Computed values

Compound & System & Method & Activation entropy ΔS‡ at 298 K and 1 bar for the singlet pathway from isolated reactants [J/(mol K)] & ΔE$_{ZPE}$ (singlet TS minus separated reactants) [kJ/mol] \\
\hline
the gas-phase reaction Hf(CH3O)3Cp + cyclo[OSiH2OSiH2OSiH2] → Hf(OSiH2OSiH2OSiH2OCH3)(CH3O)2Cp & second reactant: a molecular model of a siloxane ring of three Si; surface modeled: silica & ωB97X-D3(BJ) & -226.1 & 9.6 \\